Simulation summary

At the r2SCAN level, monoclinic Mn₅Pd₆Sb (space group P2/m, #10) shows a sizes of spin moments (with spin-orbit coupling, Mn) of 4.14 μB.
According to r2SCAN, tetragonal MnAu₆ (space group P4/mmm, #123) has a sizes of spin moments (with spin-orbit coupling, Mn) of 4.31 μB.